Computed values

Q: What does B2GP-PLYP-D3(BJ)//ωB97X-D3(BJ) give for Cl atom elimination from MoSCl3 upon gas-phase electron capture to leave the MoSCl2⁻ anion (remark: not checked against measurements)?
A: The minimum energy thermochemically required for the reaction at 0 K is 1.24 eV.